When gaseous Hf(NH2)⁺ (singlet, cation of: amidohafnium) is calculated with ωB97M-V//ωB97X-D3(BJ) (remark: spin-contaminated), the electronic energy of the triplet state with respect to the singlet state is 0.55 eV.
We ran r2SCAN+rVV10 on the reaction Mo(CO)6 → MoC6O6(NH2)* (in which the surface's Si-N bond parts, with what it took from the surface in brackets) at a full inhibitor layer of hexafluoroacetylacetone (enol) (bound by Hhfac + NH2* → C5HO2F6* + NH3; 1.7 per nm²), less one molecule per cell, on amorphous Si3N4 with 4.3 NH2 and 4.3 NH per nm² (1.16 nm² cell) (remark: not checked against measurements; its edge-sharing tetrahedra may be unusually reactive; one patch of a glass that a learned potential made; the slab has a lower form) and found that its energy of the transition state with respect to the separated reactants is 0.76 eV, its activation energy from the adsorbed state is 1.49 eV, its change in transition-state energy due to the inhibitor (inhibited − uninhibited, most favorable site on each) is -0.24 eV and its ΔE, separated reactants → adsorbed products is -0.59 eV.
We ran ωB97M-V//ωB97X-D3(BJ) on the gas-phase electron-impact dissociative ionization TaClBr + e⁻ → Cl⁺ + TaBr + 2e⁻ (remark: not checked against measurements; includes a large, rough spin-orbit shift; a ground state's spin is unsure) and found that its thermochemical threshold at 0 K is 17.94 eV.
When H2 adsorbed on a full inhibitor layer of octylphosphonic acid (bound by OctPO3H2 + OH* → PC8H18O3* + H2O; 0.7 per nm²) on methylated amorphous SiO2 (a model of SiOCH), with 2.8 Si-CH3 and 1.4 OH per nm² (1.45 nm² cell, gas at 10 Pa) is calculated with transition-state theory on r2SCAN+rVV10 (remark: this method missed its lab check on layers' densities and losses; one patch of a glass that a learned potential made; the slab may have a lower form), the log10 θeq of the intact molecule at 250 °C, neglecting reactions is -7.6.